Computed values

1. Rb2SrCl4 in I-42d, Cl vacancy: the study of a defect in DD-RSH-CAM (on r2SCAN's structures) EC − ED of the anion vacancy (DD-RSH-CAM) 1.49 eV, defect acceptor level above the VBM (DD-RSH-CAM) 7.56 eV, distance of the deepest charge transition level from the closer band edge, calculated with DD-RSH-CAM 1.49 eV